DFT results

* tetragonal Ca4Sb2O (001)/cubic Ge (100), lattice match 2: r²SCAN+rVV10 with HSE06 band edges valence band offset (Ca4Sb2O relative to Ge) -0.184 eV, conduction band offset (Ca4Sb2O relative to Ge) 0.509 eV
* tetragonal Ta5Si3 (101)/tetragonal InGaSb2 (100) [zincblende (110)] junction: r²SCAN+rVV10 (remark: this method failed a lab check: work of separation) work of separation (WoS) 2.31 J m⁻²
* Fd-3m CoCr2O4(100) on F-43m InAs(100), fit 2: r²SCAN+rVV10 with HSE06 band edges valence band offset (CoCr2O4 relative to InAs) -1.17 eV, conduction band offset (CoCr2O4 relative to InAs) 2.39 eV
* cubic La2O3 (110)/cubic CdS (110) junction: r²SCAN+rVV10 work of separation (WoS) 1.16 J m⁻², shortest nearest-neighbour distance across the interface 2.17 Å, interface dipole Δ -2.46 eV
* cubic MgAu (111)/low-BaSi2O5 (100) junction: r²SCAN+rVV10 shortest nearest-neighbour distance across the interface 1.96 Å, interface dipole Δ 2.83 eV
* tetragonal Nb3Si2 (100)/wurtzite-stannite Cu2CdSiSe4 (110) junction: r²SCAN+rVV10 (remark: this method failed a lab check: work of separation) work of separation (WoS) 2.13 J m⁻²
* rhombohedral SbI3 (01-12)/cubic InP (111)B junction: r²SCAN+rVV10 work of separation (WoS) 0.484 J m⁻², shortest nearest-neighbour distance across the interface 2.46 Å, interface dipole Δ 0.893 eV
* tetragonal Ta2B (001)/tetragonal Ba3TiS5 (001) junction: r²SCAN+rVV10 (remark: this method failed a lab check: work of separation) work of separation (WoS) 1.63 J m⁻²
* LiPuAs2 (space group P2_1/m, No. 11): DFT-r2SCAN formation energy -1.01 eV atom⁻¹
* Mo0.25W0.75Te2 on WSe2: HSE06 with r²SCAN's spin-orbit shift theoretical energy gap of WSe2 1.72 eV, theoretical energy gap of Mo0.25W0.75Te2 1.22 eV
* WTeSe/Mo0.75W0.25Se2 heterobilayer: r²SCAN+rVV10 with HSE06 band edges (remark: this method failed a lab check: barrier for holes) valence band offset (Mo0.75W0.25Se2 relative to WTeSe) -0.135 eV
* tetragonal AlInAs2 (112) [zincblende (110)]/cubic Ge (100) junction, lattice match 4: r²SCAN+rVV10 work of separation (WoS) 1.09 J m⁻², shortest nearest-neighbour distance across the interface 2.42 Å, interface dipole Δ 0.141 eV
* P-3m1 Co2AlSi2(11-20) on P63/mmc InGaO3(10-12), fit 3: r²SCAN+rVV10 (remark: this method failed a lab check: work of separation) work of separation (WoS) 2.07 J m⁻²
* Sr4As2O (space group I4/mmm, No. 139): r²SCAN+rVV10 theoretical E_gap 1.51 eV
* SnS2/MoSi2N4 heterobilayer: r²SCAN+rVV10 with HSE06 band edges conduction band offset (SnS2 relative to MoSi2N4) -1.34 eV
* Ti (10-11)–1L PtSe2 interface: r²SCAN+rVV10 with HSE06 band edges (remark: the sheet didn't stay whole; this method failed a lab check: a barrier's change between two contacts, against spectra) barrier height ΦBn 1.67 eV, barrier height ΦBp 0.0684 eV
* (130) Y4HfN5 surface (space group I4, No. 79): DFT-r2SCAN surface energy per unit area 1.23 J m⁻²
* body-centered cubic V (111)/cubic Rb2PtCl6 (111) junction: r²SCAN+rVV10 shortest nearest-neighbour distance across the interface 2.36 Å, interface dipole Δ -1.83 eV
* Ti (10-10)–1L SnSe2 interface: r²SCAN+rVV10 (remark: the sheet didn't stay whole) unrelaxed work of separation W_sep 7.14 J m⁻², interface distance d 1.28 Å, contact work function 4.02 eV, sheet-induced vacuum level shift 1.54 eV
* Mo0.5W0.5Te2/MoTeSe heterobilayer: r²SCAN+rVV10 interlayer binding energy 17.5 meV Å⁻², interlayer separation 3.68 Å, interface dipole Δ -0.116 eV
* scheelite-type CaWO4 (101)/rhombohedral Ba3Nb2O8 (01-12): r²SCAN+rVV10 with HSE06 band edges valence band offset (CaWO4 relative to Ba3Nb2O8) -0.0254 eV, conduction band offset (CaWO4 relative to Ba3Nb2O8) -0.634 eV
* cubic ScAl3 (111)/hexagonal Cr2AlC (0001) junction: r²SCAN+rVV10 work of separation (WoS) 4.83 J m⁻², shortest nearest-neighbour distance across the interface 2.62 Å, work function of ScAl3 minus that of Cr2AlC -0.315 eV
* Fm-3m PaAs(100) on C2/m AlNbO4(001): r²SCAN+rVV10 (remark: this method failed a lab check: work of separation) work of separation (WoS) 1.06 J m⁻²
* cubic Ag2O (110)/orthorhombic Sb2Se3 (100) junction: r²SCAN+rVV10 work of separation (WoS) 0.781 J m⁻², shortest nearest-neighbour distance across the interface 2.00 Å, interface dipole Δ -0.546 eV
* Ibam Ba2ZnAs2(010) on F-43m AgI(110): r²SCAN+rVV10 work of separation (WoS) 0.597 J m⁻², shortest nearest-neighbour distance across the interface 2.52 Å, interface dipole Δ -1.32 eV
* hexagonal LaSeF (10-10)/orthorhombic LaYO3 (001) junction: r²SCAN+rVV10 work of separation (WoS) 0.934 J m⁻², shortest nearest-neighbour distance across the interface 2.17 Å, interface dipole Δ -0.201 eV
* cubic AlAs (111)A/tetragonal TlInSe2 (100): r²SCAN+rVV10 with HSE06 band edges valence band offset (AlAs relative to TlInSe2) -0.618 eV, conduction band offset (AlAs relative to TlInSe2) 0.414 eV
* hexagonal BaAg5 (11-21)/tetragonal Cu2ZnGeS4 (001) Schottky contact: r²SCAN+rVV10 with HSE06 band edges (remark: this method failed a lab check: a barrier's change between two metals on one substrate) barrier height ΦBn 0.582 eV, barrier height ΦBp 1.08 eV
* body-centered cubic W (110)/chalcopyrite AgGaTe2 (101) junction, lattice match 2: r²SCAN+rVV10 (remark: this method failed a lab check: work of separation) work of separation (WoS) 2.41 J m⁻²
* cubic LaPd3 (100)/monoclinic Ag2SiS3 (001) Schottky contact: r²SCAN+rVV10 with HSE06 band edges (remark: this method failed a lab check: a barrier's change between two metals on one substrate) barrier height ΦBn 0.961 eV, barrier height ΦBp 1.55 eV
* face-centered cubic Pt (111)/rhombohedral Y2C (0001) junction: r²SCAN+rVV10 work of separation (WoS) 4.74 J m⁻², shortest nearest-neighbour distance across the interface 2.75 Å, work function of Pt minus that of Y2C 1.89 eV
* HfSSe/Mo0.5W0.5Se2 heterobilayer: r²SCAN+rVV10 with HSE06 band edges (remark: this method failed a lab check: barrier for holes) valence band offset (Mo0.5W0.5Se2 relative to HfSSe) 0.730 eV